First-principles data

amorphous GaZnO_x (Ga/Zn = 1/5), Zn atom (bonded to 4 O; 3.13 Å from the defect) at an O vacancy (charge 0; the missing O was bonded to 5 Zn; nearest metals Zn at 1.9 Å, Zn at 2.0 Å, Zn at 2.1 Å, Zn at 2.4 Å and Zn at 2.6 Å)
functional: LAK on r2SCAN geometries
remark: such values missed their lab check; a learned potential made the glass
zinc-67 quadrupolar coupling C_Q: 20.6 MHz

amorphous Ga-Zn oxide (Ga:Zn = 1:1), Zn atom (bonded to 4 O; 3.55 Å from the defect) at an O vacancy (charge +2; the missing O was bonded to 4 Zn; nearest metals Zn at 1.8 Å, Zn at 2.1 Å, Zn at 2.4 Å, Zn at 2.5 Å and Ga at 3.0 Å)
functional: LAK on r2SCAN geometries
remark: such values missed their lab check; a learned potential made the glass
zinc-67 quadrupolar coupling C_Q: 22.1 MHz

amorphous InZnO_x (In/Zn = 1/5), Zn atom (bonded to 4 O; 2.52 Å from the defect) at interstitial H (charge -1; as a hydroxyl; nearest metals Zn at 2.5 Å, Zn at 2.5 Å, Zn at 2.5 Å, Zn at 2.6 Å and Zn at 3.1 Å)
functional: LAK on r2SCAN geometries
remark: such values missed their lab check; a learned potential made the glass; it may ionize in a larger cell; metals trap two of the electrons, and in HSE06 such forms are almost never as stable as charge +1
zinc-67 quadrupolar coupling C_Q: -20.3 MHz

amorphous InZnO_x (In/Zn = 1/3), Zn atom (bonded to 4 O; 2.71 Å from the defect) at an O vacancy (charge +2; the missing O was bonded to 1 In and 3 Zn; nearest metals Zn at 2.3 Å, In at 2.3 Å, Zn at 2.6 Å, Zn at 2.7 Å and Zn at 2.7 Å)
functional: r2SCAN
remark: such values missed their lab check; a learned potential made the glass
zinc-67 quadrupolar coupling C_Q: 20.7 MHz
EFG tensor asymmetry: 0.16